Computed values

| formula | system | theory | remark | binding energy (positive if bound) relative to interstitial H 5.0 Å into the Al0.25Ga0.75N (Fermi level at the VBM of GaN) [eV] |
|---|---|---|---|---|
| near-interface V_Ga-H defect in a pseudomorphic Al₀.₂₅Ga₀.₇₅N/GaN(0001) heterostructure | 4.2 Å into the Al0.25Ga0.75N from interface 1, the Ga face, (0001), of GaN against Al0.25Ga0.75N | HSE06 | one site in one model; the defect moves or rebonds away from this site; not checked against measurements | 1.68 |